Calculated properties

Within r2SCAN with HSE06's shift, amorphous Si25Se54S21 (remark: a learned potential made the glass) is found to have an index of refraction at 1550 nm of 2.103. Within r²SCAN, non-crystalline 54.6Al2O3–31.9TiO2–13.4La2O3 (mol%) (remark: a learned potential made the glass) is found to have a low-frequency dielectric constant of 12.7. Within r²SCAN, a-Co64B20Zr11Nb5 (remark: a learned potential made the glass) is found to have a density of 8.050 g/cm^3, an average number of nearest neighbors per atom of 11.9, an average bond distance of 2.511 angstrom and an energy of formation of -0.0872 eV atom⁻¹. non-crystalline 62.4SiO2–15.6P2O5–22TiO2 (mol%) was studied in r2SCAN with HSE06's shift (remark: a learned potential made the glass), where its computed E_g (Tauc) equals 4.18 eV and its index of refraction at 633 nm equals 1.623.